First-principles data

With PBEsol, we obtain for the (11-20) 4H-zinc sulfide surface (P63mc, #186) (3.8 Å thick film) an electron affinity χ of 3.17 eV. When ZnS (zincblende, F-43m) is measured, the electron affinity is 3.9 eV. With PBEsol, we obtain for SnAl4SiO10 (Amm2, #38) a K_0 of 197 GPa. Calculations on the (11-20) SnCdSb2 surface (R3m, #160) (4.7 Å thick film) with LDA yield an ionization potential (IP) of 5.00 eV. With PBE, we obtain for an Ag_Zn center in ZnMgO2 (P3m1, #156) (sublattice concentration 1/9) a unit-cell edge length a of 3.308 Å, a length of lattice vector c of 5.260 Å, a mean dopant-site bond length (CN = 4) of 2.239 Å and a lattice volume change on a per-atom basis of 1.698 %. Calculations on the (110) surface of Zn2GeO4 (I-42d) (5.0 Å film) with PBEsol yield a calculated minimum direct band gap of 2.465 eV. Experimentally, bulk Zn2GeO4 (R-3) has a band gap of 4.68 eV. Calculations on a B_C center in AlAuC2N4 (C2/m, #12) (16.7% B doping) with HSE03 (remark: doubtful) yield a net spin magnetic moment per cell of 0.022 μB and a largest local spin magnetic moment μ_spin of 0.004 μB. Calculations on the (001) B1 aluminum nitride surface (6.1 Å thick film) with MEAM (force field) yield a γ_surf of 1.57 J m⁻². With r2SCAN, we obtain for the (110) SnPd2Li surface (Fm-3m, #225) (6.6 Å thick film) a work function of 4.13 eV. With PET-OMat-S (machine-learned potential), we obtain for NbTa2Si6 (C222, #21) a G_H of 129.1 GPa, a polycrystalline Young's modulus (Hill) of 311.9 GPa, a max. Γ phonon freq. (computed cell) of 394.3 cm^-1 and an energy of mixing ΔE_mix (reference states: TaSi2 and NbSi2, both in space group P6222) of -2.841 meV/atom. With PBEsol, we obtain for InAl2As2Sb (I-4m2, #119) an energy of mixing ΔE_mix (reference states: In3As2Sb and Al3As2Sb, both in space group I-4m2) of 19.20 meV/atom. With PBE+D3(BJ), we obtain for a two-dimensional structure of BiSbSe3 (R3m, #160) (2-layer) (remark: doubtful) an ionization potential (IP) of 5.40 eV. With HSE06@PBE, we obtain for the (0001) β-silicon nitride surface (5.9 Å thick film) an electron affinity χ of 3.41 eV. In the lab, Si3N4 (amorphous) shows an electron affinity of 2.1 eV. Calculations on the (100) MnP-type nickel germanide surface (8.0 Å thick film) with PBEsol yield a density of states within about 0.2 eV of the Fermi energy of 0.577 states/eV per atom. With PET-OMAD-S (machine-learned potential), we obtain for Sc3InN4 (P2/c) a ΔE_f of -1.51 eV per atom. With PBEsol, we obtain for a Li_As[0] center in CoLiAs (P4/nmm, #129) (24 atoms/cell) a density of states within about 0.4 eV of the Fermi energy of 0.509 states/eV per atom. With PBE, we obtain for a (100)-oriented film of CaCO (approximately 9 Å thick, with B on the outermost C sites) a work function of 2.63 eV.